Simulation summary

| Compound | Symmetry | Case | Theory | Remark | Result | experimental value |
|---|---|---|---|---|---|---|
| (010) Te$_{2}$SO$_{7}$ surface | Pmn2$_{1}$ | - | band alignment in G0W0 (on r2SCAN's bands) | - | G0W0 ionization potential 9.84 eV; electron affinity from one-shot GW 4.06 eV | - |
| LiCu2Sn | P63/mmc | (11-20) surface | r2SCAN | - | r2SCAN-calculated adsorption energy E$_{ads}$ for H$_{2}$O -0.68 eV; r2SCAN-calculated adsorption energy E$_{ads}$ for NH$_{3}$ -0.75 eV; H$_{2}$O adsorption energy minus NH$_{3}$ adsorption energy with the r2SCAN meta-GGA functional 0.065 eV | - |
| distorted infinite-layer CaFeO$_{2}$ | - | - | HSE06 | - | net magnetization 0.00 Bohr magnetons per atom | - |
| Ba$_{4}$LaO$_{5}$ | I4 | - | r2SCAN+rVV10 | - | ΔH$_{f}$ -2.91 eV/atom | - |
| (110) TiV$_{2}$N surface | P4/nmm | - | r2SCAN | - | r2SCAN E$_{ads}$(NH$_{3}$, molecular) -1.03 eV | - |
| (10$\bar{1}$1) CdMo$_{6}$Se$_{8}$ surface | R$\bar{3}$ | - | RPBE | - | ΔE_O (RPBE) 0.75 eV; ΔE_CO* (RPBE) -1.05 eV; RPBE adsorption energy difference ΔE_O − ΔE_CO 1.80 eV | - |
| Ca$_{2}$Pt$_{3}$Si | R$\bar{3}$m | - | r2SCAN | - | density 10.72 g/cc; E$_{hull}$ (compound itself excluded from the hull) 5 meV per atom; E$_{coh}$ 5.38 eV/atom; total DOS at the Fermi energy 0.44 per eV per atom | - |
| (001) ScNi$_{3}$Zn$_{9}$ surface | C2/m | no spin | r2SCAN | - | vacuum work function 4.08 eV | - |
| YFe2SiC | Cmcm | - | r2SCAN+rVV10 | - | atomic volume 13.4 Å³ per atom | - |
| Hf$_{2}$AlC MAX phase | P6$_{3}$/mmc | - | r2SCAN | - | density 9.93 g/cc; E$_{hull}$ (compound itself excluded from the hull) 22 meV per atom; total DOS at the Fermi energy 0.27 per eV per atom | density 9.94 g/cm³ (theoretical density from lattice parameters) |
| Ba$_{2}$ZnO$_{3}$ | C2/c | interstitial Cu atom | r2SCAN, against HSE06's band edges | - | donor CTL below the CB minimum 0.87 eV; acceptor level position above E$_{v}$ 3.54 eV; distance of the deepest charge transition level from the closer band edge 0.87 eV | - |
| Li$_{2}$FeGaO$_{4}$ | Pc | - | r2SCAN | - | ΔH$_{f}$ -2.06 eV/atom | - |
| Ag2MgSnS4 | Pc | - | r2SCAN+rVV10 | - | incompressibility 59 GPa | - |
| (001) ordered Sn$_{0.75}$Ge$_{0.25}$ surface | P$\bar{4}$m2 | - | r2SCAN+rVV10 | - | surface formation energy 0.84 J m-2 | - |
| (100) MgGeTeO$_{6}$ surface | P4$_{2}$nm | - | r2SCAN | - | surface formation energy 1.27 J m-2 | - |
| Nd$_{5}$Se$_{4}$ | R$\bar{3}$m | - | r2SCAN | 4f moments left out; the magnetic order is undecided | largest site-resolved magnetic moment 0.13 Bohr magnetons; magnetization 0.03 T; abs(P(E$_{F}$)) 0.00 % | - |